Calculated properties

compound	symmetry	method	excess enthalpy over a mechanical mixture of P-3m1 Tl<sub>3</sub>ClBr<sub>2</sub> and P-3m1 Rb<sub>3</sub>ClBr<sub>2</sub> [meV/atom]
Rb<sub>3</sub>Tl<sub>3</sub>Cl<sub>2</sub>Br<sub>4</sub>	Cm, #8	HSE06 hybrid DFT	-2.232